DFT results

Ba₇Ca₁₆GeBr₄₈ (P31m, No. 157)
functional: r2SCAN0
formation enthalpy: -2.4 eV/atom

Ge3As2Te6 (P63mc)
functional: rev-vdW-DF2
formation enthalpy: 0.0 eV/atom

MgPdTeO₆ (Pnc2, No. 30)
functional: r²SCAN
formation enthalpy: -1.3 eV/atom

spinel CdIn2Se4 (Fd-3m)
functional: r2SCAN+rVV10
formation enthalpy: -0.7 eV/atom

Ba₃Bi₂MgO₉ (P6₃/mmc, No. 194)
functional: r²SCAN
formation enthalpy: -2.1 eV/atom

PbHfS₃ (Pnma, No. 62)
functional: r²SCAN
formation enthalpy: -1.4 eV/atom

ordered Sn₀.₅Ge₀.₅Te (P2₁/m, No. 11)
functional: r2SCAN+rVV10
formation enthalpy: -0.1 eV/atom

BiRu₂O₆ (P3̄1m, No. 162)
functional: r²SCAN
formation enthalpy: -1.2 eV/atom

CsBa₂Sr(CN₂)(N₃)F₄ (Cmme, No. 67)
functional: r2SCAN+rVV10
formation enthalpy: -2.1 eV/atom

Zr₁₂Au₄C₉Bi₆ (P3̄1m, No. 162)
functional: r²SCAN
formation enthalpy: -0.7 eV/atom

Nd₂Rh₂Al (Immm, No. 71)
functional: r²SCAN
formation enthalpy: -0.8 eV/atom

CsAsS₆ (Pmn2₁, No. 31), non-spin-polarized
functional: r2SCAN+rVV10
formation enthalpy: -0.4 eV/atom

thorium digermanide (ThGe₂) (Cmcm, No. 63)
functional: r²SCAN
formation enthalpy: -0.7 eV/atom

KPb₆TcS₂₄ (Pm, No. 6)
functional: r2SCAN+rVV10
formation enthalpy: -0.2 eV/atom

Mg₂NiO₃ (Immm, No. 71)
functional: HSE06
formation enthalpy: -2.4 eV/atom

antifluorite diberyllium carbide
functional: r²SCAN
formation enthalpy: -0.3 eV/atom
measured: formation enthalpy -116.97 kJ/mol, or -0.4041 eV/atom (298 K)